Computed values

PBE predicts that calcium tungsten oxide in I4_1/amd has a theoretical direct band gap of 4.406 eV.
PBE gives zinc-blende ZnS in F-43m (+3% biaxial strain in the (001) plane) a theoretical direct band gap of 1.981 eV. Experimentally, ZnS (sphalerite, F-43m) has a band gap of 3.8 eV (p-type).